Computed values

compound  space group  case  theory  remark  result
Co₃Ni₂Cu₃  R3m  manganese-for-cobalt substitution (MnCo) (next to 9 Co and 3 Cu), doped with 16.7% manganese  DFT-PBEsol  -  length of lattice vector a 2.459 Å; length of lattice vector c 48.92 Å; mean dopant–neighbour distance over the 12 closest atoms 2.458 Å; ΔV/V (per-atom volumes) -0.341 %
Ca₆SSe₃Te₂  C2/m  -  DFT-HSE06  -  length of lattice vector a 18.68 Å; cell length b 4.277 Å; length of lattice vector c 8.588 Å; theoretical density 3.803 g/cm³; ⟨dNN⟩ 2.965 Å; β angle of the conventional unit cell 103.3 degrees
Sn₂PtS₄Se₂  Cm  -  HSE06+D3  -  length of lattice vector a 18.89 Å; cell length b 3.658 Å; length of lattice vector c 5.988 Å; theoretical density 5.768 g/cm³; ⟨dNN⟩ 2.484 Å; β angle of the conventional unit cell 90.86 degrees
Ga5P3Sb2  Imm2  -  DFT-r2SCAN  -  length of lattice vector a 4.043 Å; cell length b 20.30 Å; length of lattice vector c 5.691 Å
FeCo₃Si₄  R3  gallium-for-silicon substitution (GaSi) (next to 6 Co, 1 Fe and 6 Si), on 1 of 16 sublattice sites  DFT-r2SCAN  -  length of lattice vector a 6.253 Å; length of lattice vector c 7.654 Å; mean dopant–neighbour distance over the 13 closest atoms 2.572 Å; ΔV/V (per-atom volumes) 1.574 %
ScNi8Au3  R3m  -  DFT-PBEsol  -  length of lattice vector a 4.750 Å; length of lattice vector c 23.15 Å
Li2GeZrSe4  P2/m  P substituting for Se (next to 2 Ge, 3 Li and 1 Zr), 12.5% P  DFT-r2SCAN  -  length of lattice vector a 6.705 Å; cell length b 3.835 Å; length of lattice vector c 6.788 Å; mean dopant–neighbour distance over the 6 closest atoms 2.703 Å; ΔV/V (per-atom volumes) -2.248 %
LuPdSn  P31m  yttrium-for-lutetium substitution (YLu), on 1 of 9 sublattice sites  DFT-r2SCAN  -  length of lattice vector a 7.453 Å; length of lattice vector c 3.912 Å; mean dopant–neighbour distance over the 11 closest atoms 3.161 Å; ΔV/V (per-atom volumes) 0.505 %
LaIrPdSb₂  Cmme  phosphorus-for-antimony substitution (PSb) (4-fold site), on 1 of 12 sublattice sites  DFT-r2SCAN  -  length of lattice vector a 6.521 Å; cell length b 6.535 Å; length of lattice vector c 10.32 Å; mean dopant–neighbour distance over the 4 closest atoms 2.421 Å; ΔV/V (per-atom volumes) -1.836 %
BaAg₁₀Zn₂  P1̄  -  DFT-r2SCAN  -  length of lattice vector a 5.401 Å; cell length b 7.061 Å; length of lattice vector c 7.532 Å
SrLaCoH₆  F4̄3m  iron-for-cobalt substitution (FeCo), on 1 of 8 sublattice sites  DFT-PBEsol  -  length of lattice vector a 7.270 Å; mean dopant–neighbour distance over the 6 closest atoms 1.621 Å; ΔV/V (per-atom volumes) -0.031 %
Ge₄C  P1̄  arsenic-for-germanium substitution (AsGe) (site 4 of 4), on 1 of 24 sublattice sites  DFT-r2SCAN  -  length of lattice vector a 3.737 Å; cell length b 5.251 Å; length of lattice vector c 9.754 Å; mean dopant–neighbour distance over the 4 closest atoms 2.439 Å; ΔV/V (per-atom volumes) 0.564 %
In₄Ga₃AlSb₈  Pm  silicon-for-gallium substitution (SiGa) (site 1 of 3), on 1 of 6 sublattice sites  DFT-r2SCAN  -  length of lattice vector a 7.749 Å; cell length b 4.525 Å; length of lattice vector c 14.63 Å; mean dopant–neighbour distance over the 4 closest atoms 2.667 Å; ΔV/V (per-atom volumes) 0.197 %
InGa6As7  R3  Bi substituting for As (site 2 of 3), 1 in 14  DFT-r2SCAN  -  length of lattice vector a 10.82 Å; length of lattice vector c 10.01 Å; mean dopant–neighbour distance over the 4 closest atoms 2.693 Å; ΔV/V (per-atom volumes) 2.655 %
Sr₂AlGeP  P2₁/m  arsenic-for-germanium substitution (AsGe), on 1 of 8 sublattice sites  DFT-r2SCAN  -  length of lattice vector a 7.534 Å; cell length b 4.247 Å; length of lattice vector c 9.412 Å; mean dopant–neighbour distance over the 2 closest atoms 2.535 Å; ΔV/V (per-atom volumes) -0.190 %
BeCd₃S₂Te₂  R3m  -  DFT-HSE06  -  length of lattice vector a 4.228 Å; length of lattice vector c 41.78 Å; theoretical density 5.126 g/cm³; ⟨dNN⟩ 2.454 Å; shortest interatomic contact 2.065 Å
PdSn4  C2/m  Pt substituting for Pd, 1 in 6  DFT-PBEsol  -  length of lattice vector a 9.164 Å; cell length b 9.136 Å; length of lattice vector c 5.619 Å; mean dopant–neighbour distance over the 8 closest atoms 2.798 Å; ΔV/V (per-atom volumes) 0.065 %
Fe₃Co₄  -  (001)-oriented slab, thickness ≈ 10 Å, indexed as {100} in the underlying cubic cell  DFT-PBEsol  -  length of lattice vector a 2.792 Å; ⟨dNN⟩ 2.366 Å; height difference Δz between the highest and lowest atoms 8.164 Å
Zr₆MoRh  I4/mmm  -  DFT-r2SCAN  -  length of lattice vector a 4.688 Å; length of lattice vector c 14.94 Å; theoretical density 7.549 g/cm³; ⟨dNN⟩ 2.910 Å; shortest interatomic contact 2.849 Å
Cs₂AsTe₃  P2₁/c  -  DFT-r2SCAN  -  length of lattice vector a 10.95 Å; cell length b 9.593 Å; length of lattice vector c 11.55 Å
SrNiSi₃  I4mm  aluminum-for-silicon substitution (AlSi) (5-fold site), on 1 of 27 sublattice sites  DFT-r2SCAN  -  length of lattice vector a 4.180 Å; length of lattice vector c 9.798 Å; mean dopant–neighbour distance over the 5 closest atoms 2.631 Å; ΔV/V (per-atom volumes) 0.560 %
chalcopyrite AgInS₂  -  vanadium-for-silver substitution, on 1 of 8 sublattice sites  DFT-r2SCAN  -  length of lattice vector a 5.913 Å; length of lattice vector c 11.27 Å; mean dopant–neighbour distance over the 4 closest atoms 2.417 Å; ΔV/V (per-atom volumes) -0.011 %
LuScCu₂O₂Se₂  P4mm  -  DFT-r2SCAN  -  length of lattice vector a 3.741 Å; length of lattice vector c 8.732 Å
Rb₂SnTe₅  Fmmm  iodine-for-tellurium substitution (ITe) (6-fold site), on 1 of 20 sublattice sites  DFT-r2SCAN  doubtful: the k-mesh, or the interpolation on it, may be too coarse  length of lattice vector a 12.24 Å; cell length b 12.74 Å
MgHg₂S₃  Cmc2₁  -  DFT-HSE06  -  length of lattice vector a 12.37 Å; cell length b 7.141 Å; length of lattice vector c 6.739 Å; theoretical density 5.823 g/cm³; ⟨dNN⟩ 2.488 Å; shortest interatomic contact 2.453 Å
MgSc2Br6  C2/m  -  r2SCAN+D3(BJ)  -  length of lattice vector a 14.42 Å; cell length b 3.751 Å; length of lattice vector c 9.183 Å
K3OBr  P4/mbm  -  DFT-HSE06  -  length of lattice vector a 7.363 Å; length of lattice vector c 5.244 Å; theoretical density 2.490 g/cm³; ⟨dNN⟩ 2.797 Å; shortest interatomic contact 2.616 Å
Ti₂PdAl₈  P4/mmm  magnesium-for-titanium substitution (MgTi), on 1 of 8 sublattice sites  DFT-r2SCAN  -  length of lattice vector a 4.094 Å; length of lattice vector c 10.58 Å; mean dopant–neighbour distance over the 12 closest atoms 2.857 Å; ΔV/V (per-atom volumes) 0.871 %
TiCo₂Ga  Fm3̄m  ruthenium-for-cobalt substitution (RuCo), on 1 of 16 sublattice sites  DFT-PBEsol  -  length of lattice vector a 5.772 Å; mean dopant–neighbour distance over the 8 closest atoms 2.539 Å; ΔV/V (per-atom volumes) 0.998 %
Y₂ZrIr₃  P6₃/mmc  -  DFT-r2SCAN  -  length of lattice vector a 5.706 Å; length of lattice vector c 8.263 Å; theoretical density 12.05 g/cm³; ⟨dNN⟩ 2.802 Å; shortest interatomic contact 2.695 Å
CdZn₂O₃  I4̄m2  -  DFT-HSE06  -  length of lattice vector a 3.331 Å; length of lattice vector c 14.33 Å; theoretical density 6.081 g/cm³; ⟨dNN⟩ 2.021 Å; shortest interatomic contact 1.988 Å
CoNi₃Cu₂  P4mm  -  DFT-r2SCAN  -  length of lattice vector a 2.473 Å; length of lattice vector c 10.65 Å; theoretical density 9.226 g/cm³; ⟨dNN⟩ 2.446 Å; shortest interatomic contact 2.427 Å